DFT results

According to HSE06, substitutional H on an O site (H_O) in amorphous InGaZnO4 quenched at 270 K/ps (N = 4 sites, environment 2 In + 2 Zn, mean) (remark: a learned potential made the glass; not checked against measurements; in r2SCAN it would probably ionise first at some sites) has a lowest activation energy for one-step transfer of H from metal to oxygen forming OH, charge +1 of 1.53 eV and a smallest activation energy for an elementary H jump between metal cations, charge state +1 of 1.98 eV.